Computed values

| formula | symmetry | case | method | density of states N(E) averaged over approximately E_F ± 0.4 eV [states/eV per atom] |
|---|---|---|---|---|
| HfLi2Au2Hg | No. 8 | - | r2SCAN | 0.369 |
| Ta5Nb5Mn2 | No. 47 | 1/1 superlattice | MS-PBEl | 0.993 |